Computed values

1. tetragonal PbTiO$_3$ (P4mm), vanadium at the lead position: r2SCAN distance from the V atom to its nearest neighbour, O (charge +3) 1.60 Å, displacement of the V atom from the lattice site (charge +3) 0.98 Å, distance from the V atom to its nearest neighbour, O (charge +1) 1.95 Å, displacement of the V atom from the lattice site (charge +1) 0.77 Å, distance from the V atom to its nearest neighbour, O (charge 0) 2.00 Å, displacement of the V atom from the lattice site (charge 0) 0.90 Å